First-principles data

CH2CO* on Al/Ru-terminated RuAl(110); RPBE//rev-vdW-DF2 (remark: the same calculation in rev-vdW-DF2 missed its lab check on binding energies; some starts fell apart, so it may be short-lived); harmonic free energy of adsorption at 10 Pa (200 °C): 0.18 eV; harmonic free energy of adsorption at 10 Pa (300 °C): 0.45 eV; harmonic free energy of adsorption at 10 Pa (400 °C): 0.72 eV
Al(N,N'-diisopropylacetamidinate)Cl2 adsorbed on Al-terminated Ni2Al3(10-11), iPr-amd: N,N'-diisopropylacetamidinate; optB88-vdW//rev-vdW-DF2 (remark: the same calculation in rev-vdW-DF2 missed its lab check on binding energies; some starts fell apart, so it may be short-lived); harmonic free energy of adsorption at 10 Pa (200 °C): -0.25 eV; harmonic free energy of adsorption at 10 Pa (300 °C): 0.10 eV; harmonic free energy of adsorption at 10 Pa (400 °C): 0.44 eV